First-principles data

Formula; System; Method; Remark; Shortest edge of the pseudocubic cell [Å]; Middle edge of the pseudocubic cell [Å]; Longest edge of the pseudocubic cell [Å]
monoclinic P21/c phase of Hf₀.₅Zr₀.₅O₂ with 3.12 cat.% Sr, a compensating O-vacancy site fraction of 1.56% and an uncompensated one of 3.12%; 0 GPa, Zr₁₆Hf₁₅SrO₆₁ quasirandom supercell, single configuration; r2SCAN+rVV10; not checked against measurements; 5.110; 5.217; 5.266